DFT results

## Ta2V2CN3(11-20) surface (space group P3m1), 6.2 Å thick layer
r2SCAN meta-GGA results
surface energy: 1.47 J/m^2